{"formula": "B2PSb", "sg": "R3m", "case": "at 8 GPa", "xc": "PET-OMAD-S (machine-learned potential)", "average volume per atom [Å³/atom]": 13.8}